CaAtBr (space group #12) by HSE06 → calculated bandgap energy 4.44 eV
Cu3GeO2(PO4)2 (space group #11) by HSE06 → calculated bandgap energy 4.20 eV
Ir3Ga (space group I4/mmm) by r2SCAN → calculated bandgap energy 0.00 eV
TeOF2 (space group #4) by HSE06 → calculated bandgap energy 5.69 eV
Tl2UI2Br4 (space group #12) by HSE06 → calculated bandgap energy 2.69 eV
Y2Ga3Al2 (space group #63) by r2SCAN → calculated bandgap energy 0.00 eV
AlTiW2O8 (space group #2) by HSE06 → calculated bandgap energy 1.13 eV
RbTlMgCl6 (space group P312) by r2SCAN+rVV10 → calculated bandgap energy 2.92 eV
C26H34N8NiO6S2 (space group #2) by HSE06 → calculated bandgap energy 2.82 eV
CsMnScSe3 (space group #63) by HSE06 → calculated bandgap energy 2.56 eV
LiSrPuSe3 (space group P21/m) by HSE06 → calculated bandgap energy 1.64 eV
Mn3Cr3V2O16 (space group #1) by HSE06 → calculated bandgap energy 1.94 eV
KTlMnF6 (space group #163) by HSE06 → calculated bandgap energy 2.71 eV
NiPt (space group #35) by r2SCAN → calculated bandgap energy 0.00 eV [lab value: Pt0.5Ni0.5 (alloy, disordered fcc, Fm-3m): band gap 0 eV (a metal, no gap)]
Rh3Ga2Al (space group P4/mmm) by r2SCAN → calculated bandgap energy 0.00 eV
Sr4MnTi3O12 (space group Im-3m) by HSE06 → calculated bandgap energy 3.04 eV
Ag3PaF8 (space group #139) by HSE06 → calculated bandgap energy 4.10 eV
Na4Ag3Cl8 (space group #12) by HSE06 → calculated bandgap energy 0.00 eV
Ga4Sb2O9 (space group #55) by r2SCAN → calculated bandgap energy 3.28 eV
Tl3NbBr2F6 (space group #164) by HSE06 → calculated bandgap energy 2.57 eV
Na2CuCoF6 (space group P21/c) by r2SCAN+U → calculated bandgap energy 0.72 eV
Sr2FeSbO6 (space group P21/c) by HSE06 → calculated bandgap energy 3.48 eV
La2CoTi3O10 (space group #119) by HSE06 → calculated bandgap energy 3.22 eV
RbSr2OsO5 (space group Immm) by HSE06 → calculated bandgap energy 2.61 eV
Co4Ni2Pd3 (space group C2/m) by HSE06 → calculated bandgap energy 0.00 eV
Tl2ReCl4F2 (space group C2/m) by r2SCAN+rVV10 → calculated bandgap energy 1.54 eV
Tb2CdGe2 (space group #127) by HSE06 (remark: 4f levels left out) → calculated bandgap energy 0.00 eV
CeTaV2O6 (space group #146) by HSE06 → calculated bandgap energy 2.78 eV
K3Dy2TmSe6 (space group #12) by HSE06 (remark: 4f levels left out) → calculated bandgap energy 2.72 eV
TlReF6 (space group C2/m) by HSE06 → calculated bandgap energy 1.83 eV
K4Ti2(PO4)F9 (space group #14) by r2SCAN → calculated bandgap energy 3.63 eV
Bi2MgNiO6 (space group #14) by HSE06 → calculated bandgap energy 0.61 eV